Calculated properties

[r²SCAN] DyHfF7 (P21): ρ = 5.73 g/cm³, E_hull (compound itself excluded from the hull) = 15 meV atom⁻¹
[r²SCAN] Zr3AlC (130) surface (Cmcm, orthorhombic): work function = 3.8 eV
[r2SCAN0] Y8ScAl7O24 (P-1): net spin moment = 0.0 μB/atom
[DD-r2SCANH with spin-orbit coupling] BeZnSn2As4 (I-4, tetragonal): DD-r²SCANH direct–fundamental gap difference Eg,dir − Eg = 0.00 eV
[r²SCAN] LiBa2OsO6 (Fm-3m): K0 = 95 GPa
[r²SCAN] Zr3Zn3N (Fd-3m, cubic), point defect C_i: single-atom carbon binding energy in the host = 1.58 eV, relaxation volume Ω_rel of an interstitial carbon atom = 5.0 Å3, net cell magnetic moment change ΔM for one added C atom = 2.71 Bohr magnetons
[r2SCAN+rVV10] ZnSO4 (I-4, tetragonal): ρ = 3.15 g/cm³, E_hull (compound itself excluded from the hull) = 44 meV atom⁻¹, atomisation energy per atom = 4.23 eV atom⁻¹ [experiment: ZnSO4 (Pnma): cohesive energy 2389 kJ/mol (enthalpy of atomisation at 298.15 K); ZnSO4 (zinkosite, Pnma): density 3.883 g/cm³ (298 K)]
[HSE] MgIn2Te4 (I-4, tetragonal): net spin moment = 0.0 μB/atom
[r2SCAN+rVV10] Sr2Ga2GeO7 melilite: elastic shear modulus = 46 GPa, Young's modulus of elasticity = 119 GPa
[r²SCAN] Cu9Al27As17PSe18 (100) surface (Pmm2, orthorhombic) (remark: may be polar): E_surf = 0.7 J/m²
[r²SCAN] Sc2Rh3Ga (R-3m): elastic shear modulus = 60 GPa, Young's modulus of elasticity = 161 GPa
[r²SCAN] Mg5Zn2 (Ibam): E_form = -0.1 eV atom⁻¹
[r²SCAN] Rb2TiO3 (Cmce, orthorhombic): mean atomic volume = 20 Å3/atom
[the study of a defect (r2SCAN, against HSE06's band edges, with one trapped carrier's self-interaction removed)] M'-type YTaO4, point defect Zr_Ta: E_form (mid-gap Fermi level, growth conditions favoring the defect) = -0.16 eV
[HSE] Pr7Ni8AlBi8 (F-43m, cubic) (remark: 4f moments left out): net spin moment = 0.0 μB/atom
[HSE] Sc2TiO5 (Cmc21, orthorhombic): net spin moment = 0.0 μB/atom
[HSE] Sr2MgWO6 (C2/m, monoclinic): calculated smallest direct band-gap energy Eg,dir = 4.49 eV [experiment: Sr2MgWO6 (I4/m): optical gap 3.6 eV (onset of absorption, approximate)]
[HSE06 (with r2SCAN's spin-orbit coupling added)] BiSb3S6 (P21/m), gap: HSE06, wavelength: 589, thickness: 500: bandgap calculated with spin–orbit coupling (SOC) = 1.27 eV, calculated direct–fundamental bandgap difference ΔEg with spin-orbit coupling (SOC) = 0.10 eV
[the study of adsorption in HSE06+D4 (starting from r2SCAN's structures)] NiAuBi3 (P21/m), (001) surface: HSE06+D4 adsorption energy of hydrogen = 0.47 eV, adsorption energy E_ads of CO calculated using HSE06 with the D4 dispersion correction = -0.14 eV, HSE06-D4 adsorption energy of H relative to that of CO = 0.61 eV
[r²SCAN] Tb2MgGa2 (310) surface (P4/mbm, tetragonal): E_surf = 1.3 J/m²
[r2SCAN+U ΔSCF, scaled to measurement] Sr3(BO3)As (P63/mmc, hexagonal): estimated lowest Eu²⁺ 4f→5d absorption energy = 2.32 eV
[r²SCAN] Ti2Ta4Nb5 (P-1), (023) surface: work function = 4.6 eV
[r²SCAN] Sc2AlH2 (112) surface (I4/mmm, tetragonal): E_surf = 1.5 J/m²
[r²SCAN] Si19Te8 (R3c), (11-20) surface (remark: perhaps lowered by a distortion): E_surf = 0.8 J/m²
[r²SCAN] V8N (C2/m): elastic shear modulus = 64 GPa, Young's modulus of elasticity = 175 GPa
[r²SCAN] Ba3Ag3Cd2 (Cmcm, orthorhombic): ρ = 6.26 g/cm³, E_hull (compound itself excluded from the hull) = 25 meV atom⁻¹, atomisation energy per atom = 2.40 eV atom⁻¹, density of states at the Fermi energy = 0.75 per eV per atom
[BEEF-vdW, on RPBE's structures] cubic BaNbO3 (100) surface: E_ads of CO (BEEF-vdW) = -1.11 eV
[r²SCAN] Ta2Ni7 (C2/m): mean atomic volume = 12 Å3/atom
[HSE] Tb2Ti2O7 (Fd-3m) (remark: 4f levels left out): calculated bandgap = 4.5 eV
[r²SCAN] ScIrSb (Pnma, orthorhombic): mean atomic volume = 19 Å3/atom
[r2SCAN+U+rVV10] BiMg3Cr8F48 (P1) (remark: the magnetic order is undecided): maximum local magnetic moment = 1.48 Bohr magnetons, net magnetization = 0.14 T, energy gain of the FM state over the most stable alternative spin configuration = 1 meV per magnetic atom
[r²SCAN] Sr2La2O5 (Cmcm, orthorhombic): high-frequency dielectric constant = 3.86, lowest Γ-point optical vibrational wavenumber = -6 cm^-1, ω_max(Γ) with LO–TO splitting = 514 cm^-1